DFT results

Ge₄TeSe₃ (R3m); DFT (PBEsol); arithmetic mean of the Voigt and Reuss shear moduli 30.82 GPa; Young's modulus E in the Hill approximation 75.69 GPa; elastic stiffness constant C11 107.1 GPa; elastic stiffness constant C12 25.56 GPa; elastic stiffness constant C13 29.57 GPa; elastic stiffness constant C33 53.87 GPa
gadolinium iron germanide GdFe₂Ge₂ (I4/mmm); MACE-MPA-0 (machine-learned potential) (remark: doubtful: it relaxed to a cell whose proportions differ from the given one's by over 8%); arithmetic mean of the Voigt and Reuss shear moduli 40.07 GPa; Young's modulus E in the Hill approximation 105.6 GPa; elastic stiffness constant C11 145.6 GPa; elastic stiffness constant C12 66.85 GPa; elastic stiffness constant C13 82.98 GPa; elastic stiffness constant C33 113.8 GPa
Ti₆CN₅ (P2/m); GFN1-xTB (tight binding); arithmetic mean of the Voigt and Reuss shear moduli 108.6 GPa; Young's modulus E in the Hill approximation 283.2 GPa; VRH Poisson's ratio 0.304
beryllium zinc oxide BeZnO₂ (Pmn2₁); MACE-MPA-0 (machine-learned potential); arithmetic mean of the Voigt and Reuss shear moduli 74.61 GPa; Young's modulus E in the Hill approximation 193.1 GPa
Sb₈SeSTe₁₀ (P1̄); PET-OMAD-S+D3(BJ) (machine-learned potential); arithmetic mean of the Voigt and Reuss shear moduli 22.42 GPa; Young's modulus E in the Hill approximation 58.43 GPa; maximum zone-centre vibrational frequency of the computational cell 172.9 cm^-1; mixing enthalpy with respect to C2/m Sb₄SeTe₅ and C2/m Sb₄STe₅ 0.479 meV atom⁻¹; VRH Poisson's ratio 0.303
Pd3Sb2Se2 (C2/m); PET-OMAD-S (machine-learned potential); arithmetic mean of the Voigt and Reuss shear moduli 15.76 GPa; Young's modulus E in the Hill approximation 43.74 GPa; maximum zone-centre vibrational frequency of the computational cell 232.0 cm^-1; VRH Poisson's ratio 0.388; aggregate compressional wave velocity V_P 3.185 km/s; polycrystalline shear wave velocity 1.362 km/s
ZnCd3S4 (P-43m); Stillinger-Weber (force field); arithmetic mean of the Voigt and Reuss shear moduli 38.57 GPa; Young's modulus E in the Hill approximation 96.50 GPa; mixing enthalpy with respect to F4̄3m ZnS and F4̄3m CdS 16.88 meV atom⁻¹; VRH Poisson's ratio 0.251; aggregate compressional wave velocity V_P 4.979 km/s; polycrystalline shear wave velocity 2.870 km/s
B₄P₃N (Cm); MACE-MPA-0 (machine-learned potential); arithmetic mean of the Voigt and Reuss shear moduli 93.38 GPa; Young's modulus E in the Hill approximation 236.4 GPa; maximum zone-centre vibrational frequency of the computational cell 567.7 cm^-1; mixing enthalpy with respect to P63mc BN and P63mc BP 351.3 meV atom⁻¹; VRH Poisson's ratio 0.266; empirical Vickers hardness estimate 14.10 GPa